At the DFT-LDA level, monoclinic InAu₄Pd(100) (space group C2/m) (thickness t = 13.0 Å) (remark: doubtful: it includes the strain energy of another functional's geometry) shows a surface energy per unit area of 1.6 J/m^2.
According to DFT (PBEsol), monoclinic NiAgO₂(001) (space group C2/c) (thickness t = 5.0 Å) has an E_vac − E_CBM of 5.0 eV.
At the DFT (r2SCAN) level, orthorhombic AgHS(110) (space group Ama2) (thickness t = 10.8 Å) shows a slab thickness between the outermost nuclei of 10.67 Å and a minimum interatomic distance of 1.344 Å.
At the DFT (r2SCAN) level, tetragonal Zn₄Ni₅Ir (space group P4/mmm) shows an enthalpy of formation of -0.2 eV atom⁻¹.
According to DFT (PBEsol), xenotime-type HoAsO₄(110) (thickness t = 5.0 Å) has a highest spin magnetic moment among all atomic sites of 3.836 μB.
At the DFT (r2SCAN) level, monoclinic MoV₂Nb₈(100) (space group C2/m) (thickness t = 15.1 Å) shows a ⟨dNN⟩ of 2.685 Å, a slab thickness between the outermost nuclei of 13.69 Å and a minimum interatomic distance of 2.434 Å.
According to HISS, trigonal PbLaSbO₆(112̄0) (space group P312) (thickness t = 8.2 Å) has a theoretical Eg (direct) of 3.814 eV.
At the hybrid DFT (HSE06) level, orthorhombic perovskite InYO₃(001) (thickness t = 8.2 Å) shows a surface energy per unit area of 1.3 J/m^2.